Calculations on Li/Hf co-doped rocksalt GaN with 12.5% Li and 25% Hf on the cation sites (zero stress, one Ga₃₀Hf₁₂Li₆N₄₈ special quasirandom structure (SQS)) with r²SCAN (remark: the same calculation in HSE06 missed its lab check) yield a theoretical Eg (counting any defect levels) of 2.14 eV.
With rev-vdW-DF2, we obtain for boron phosphide stacked AbA Ba on WSSe whose Se, W and S planes run from the bottom up (site letters run upward, cations lowercase and anions uppercase, layers constrained to equal in-plane lattice constants) (remark: not checked against measurements) a theoretical Eg of 0.97 eV.
Calculations on layered hexagonal phase of AlN with an yttrium cation fraction of 8.33%, constrained to stay flat (in-plane lattice fixed to that of wurtzite (0001) at 0% biaxial strain, one Al₄₄Y₄N₄₈ special quasirandom structure) with GGA-PBEsol (remark: the same calculation in HSE06 missed its lab check) yield a theoretical Eg (counting any defect levels) of 2.60 eV.
With HSE06 on r²SCAN+rVV10 geometries, we obtain for Al₀.₇₅Sc₀.₂₅N (wurtzite), Mg content 2.08% and Hf content 2.08% of cation sites (zero stress, single Al₃₄Sc₁₂HfMgN₄₈ SQS, lowest-energy unconstrained switching path found, 48 f.u. reversed) a theoretical Eg (at the transition state) of 4.10 eV.
Calculations on perovskite LaLuO3 ((110) film at 0% biaxial strain, space group P-1) with DD-PBE0 on r²SCAN+rVV10 geometries (remark: not checked against measurements; 4f levels left out) yield a theoretical Eg of 6.94 eV.
Calculations on Si-doped layered hexagonal AlN with charge-compensating cation vacancies (Si on 6.25%, vacancies on 2.08% of cation sites), layers held flat (in-plane lattice fixed to that of wurtzite (0001) at -2% biaxial strain, one Al₄₄Si₃N₄₈ special quasirandom structure) with HSE06 on r²SCAN+rVV10 geometries (remark: this method missed its lab check) yield a theoretical Eg (counting any defect levels) of 4.71 eV.
With HSE, we obtain for La-doped monoclinic Hf₀.₂₅Zr₀.₇₅O₂ (P21/c) with La on 6.25% of cation sites and charge-compensating vacancies on 1.56% of O sites (zero stress, one Zr₂₃Hf₇La₂O₆₃ special quasirandom structure (SQS)) (remark: not checked against measurements) a theoretical Eg (counting any defect levels) of 5.05 eV.
Calculations on ZrO₂, polar orthorhombic phase (Pca21) (film orientation (101), biaxial strain 0%, switching mode uniform, path with polar and spacer layers exchanged) with HSE06 on r²SCAN+rVV10 geometries (remark: another path to the same state is lower) yield a theoretical Eg (at the transition state) of 6.06 eV.